Simulation summary

Calculations on Ir<sub>Zn</sub> in ordered ZnSe<sub>0.25</sub>S<sub>0.75</sub> [#215] (chemically ordered alloy, growth conditions giving the lowest formation energy, Δμ(Ir) = 0 eV, Δμ(Zn) = -1.08 eV with respect to elemental Ir and Zn) with r2SCAN with HSE06 band edges (remark: not checked against measurements) yield a formation energy ΔE<sub>f</sub> with the Fermi level at the center of the bandgap of 2.54 eV.
With rev-vdW-DF2 with HSE06 band edges, we obtain for Ta<sub>i</sub> in stibnite antimony(III) sulfide [#62] (each chemical potential set to the energy per atom of the pure element) (remark: a lower state may be missing; an unsure finite-size correction; not checked against measurements) a formation energy ΔE<sub>f</sub> with the Fermi level at the center of the bandgap of -0.28 eV and a lowest-formation-energy charge state at midgap of 5 e.
With r2SCAN with HSE06 band edges, we obtain for Mg on In's site in InAl3As4 [P-43m] (an ordered alloy, with the pure elements as reservoirs) (remark: not checked against measurements) a formation energy ΔE<sub>f</sub> with the Fermi level at the center of the bandgap of -0.33 eV and a lowest-formation-energy charge state at midgap of -1 e.
With rev-vdW-DF2 with HSE06 band edges, we obtain for O<sub>Te</sub> in BiSbTe<sub>3</sub> [#10] (ordered alloy, 2n site, 1 Sb + 2 Bi nearest neighbours at a mean 3.04 Å, elemental reservoirs) (remark: an unsure finite-size correction; a lower state may be missing; not checked against measurements) a formation energy ΔE<sub>f</sub> with the Fermi level at the center of the bandgap of -0.84 eV and a lowest-formation-energy charge state at midgap of 0.00 e.
Calculations on C<sub>i</sub> in ordered In<sub>0.25</sub>Al<sub>0.75</sub>P [#215] (ordered compound, μ<sub>i</sub> set to the pure elements) with rev-vdW-DF2 with HSE06 band edges (remark: a lower state may be missing; not checked against measurements) yield a formation energy ΔE<sub>f</sub> with the Fermi level at the center of the bandgap of 4.11 eV and a lowest-formation-energy charge state at midgap of 1 e.
Calculations on P on Al's site in luzonite Ga3AlAs4 [P-43m] (an ordered alloy, with the pure elements as reservoirs) with DFT-HSE06 (remark: not checked against measurements) yield a formation energy ΔE<sub>f</sub> with the Fermi level at the center of the bandgap of 3.09 eV, a lowest-formation-energy charge state at midgap of 1 e, an energy of formation for net charge +2 with the electron chemical potential at the VBM of 1.42 eV, an energy of formation for net charge +1 with the electron chemical potential at the VBM of 2.25 eV and an energy of formation for net charge 0 with the electron chemical potential at the VBM of 3.25 eV.
Calculations on O on Te's site in zinc-blende CdTe [F-43m] (with the pure elements as reservoirs) with rev-vdW-DF2 with HSE06 band edges (remark: not checked against measurements) yield a formation energy ΔE<sub>f</sub> with the Fermi level at the center of the bandgap of -0.66 eV and a lowest-formation-energy charge state at midgap of 0.00 e.
With rev-vdW-DF2 with HSE06 band edges, we obtain for Sr<sub>Al</sub> in ordered AlSb<sub>0.75</sub>As<sub>0.25</sub> [#215] (ordered compound, μ<sub>i</sub> set to the pure elements) (remark: not converged with the cell's size; not checked against measurements) a formation energy ΔE<sub>f</sub> with the Fermi level at the center of the bandgap of 0.65 eV and a lowest-formation-energy charge state at midgap of -1 e.
Calculations on Pt<sub>i</sub> in β-moly disilicide (each chemical potential set to the energy per atom of the pure element) with rev-vdW-DF2 with HSE06 band edges (remark: an unsure finite-size correction; a lower state may be missing; not checked against measurements) yield a formation energy ΔE<sub>f</sub> with the Fermi level at the center of the bandgap of 4.29 eV and a lowest-formation-energy charge state at midgap of 0.00 e.
With DFT-HSE06, we obtain for Ti on Hf's site in 1T-HfS2 [P-3m1] (with the pure elements as reservoirs) (remark: a hybrid suits this metal reservoir poorly; not checked against measurements) a formation energy ΔE<sub>f</sub> with the Fermi level at the center of the bandgap of 0.97 eV, a lowest-formation-energy charge state at midgap of 0.00 e, an energy of formation for net charge 0 with the electron chemical potential at the VBM of 0.97 eV and an energy of formation for net charge -1 with the electron chemical potential at the VBM of 2.36 eV.
Calculations on Mn<sub>Ba</sub> in rhombohedral barium titanium oxide (each chemical potential set to the energy per atom of the pure element) with DFT-HSE06 (remark: a hybrid suits this metal reservoir poorly; not checked against measurements) yield a formation energy ΔE<sub>f</sub> with the Fermi level at the center of the bandgap of 3.09 eV, a lowest-formation-energy charge state at midgap of 1 e, an energy of formation for net charge +1 with the electron chemical potential at the VBM of 1.01 eV, an energy of formation for net charge 0 with the electron chemical potential at the VBM of 3.45 eV and an energy of formation for net charge -1 with the electron chemical potential at the VBM of 7.15 eV.
With rev-vdW-DF2 with HSE06 band edges, we obtain for C<sub>i</sub> in ordered Mg<sub>0.125</sub>Zn<sub>0.875</sub>Se [#216] (ordered compound, μ<sub>i</sub> set to the pure elements) (remark: a lower state may be missing; not checked against measurements) a formation energy ΔE<sub>f</sub> with the Fermi level at the center of the bandgap of 5.46 eV and a lowest-formation-energy charge state at midgap of 1 e.
Calculations on a vanadium dopant on an aluminum site in YAl<sub>3</sub>N<sub>4</sub> [#8] (atomically ordered alloy, substitution at the 2a Wyckoff site, 4 neighbouring N atoms, average site–N distance 1.95 Å, atoms exchanged with the pure elements) with r2SCAN with HSE06 band edges (remark: not checked against measurements) yield a formation energy ΔE<sub>f</sub> with the Fermi level at the center of the bandgap of 0.95 eV and a lowest-formation-energy charge state at midgap of 1 e.
With rev-vdW-DF2 with HSE06 band edges, we obtain for Li<sub>Pb</sub> in rock-salt lead sulphide (each chemical potential set to the energy per atom of the pure element) (remark: not checked against measurements) a formation energy ΔE<sub>f</sub> with the Fermi level at the center of the bandgap of -1.07 eV and a lowest-formation-energy charge state at midgap of -1 e.
Calculations on Na<sub>Nb</sub> in ζ-niobia (each chemical potential set to the energy per atom of the pure element) with rev-vdW-DF2 with HSE06 band edges (remark: not checked against measurements) yield a formation energy ΔE<sub>f</sub> with the Fermi level at the center of the bandgap of 8.50 eV and a lowest-formation-energy charge state at midgap of -4 e.
With DFT-HSE06, we obtain for Mg<sub>In</sub> in ordered In<sub>0.5</sub>Al<sub>0.5</sub>P [#115] (each chemical potential set to the energy per atom of the pure element) (remark: not checked against measurements) a formation energy ΔE<sub>f</sub> with the Fermi level at the center of the bandgap of -0.34 eV, a lowest-formation-energy charge state at midgap of -1 e, an energy of formation for net charge 0 with the electron chemical potential at the VBM of 0.59 eV and an energy of formation for net charge -1 with the electron chemical potential at the VBM of 0.79 eV.